Calculations on Ca$_4$PrO(BO$_3$)$_3$ (praseodymium calcium oxyborate) (space group Cm, #8) with HSEsol yield a formation energy per atom of -3.13 eV/atom.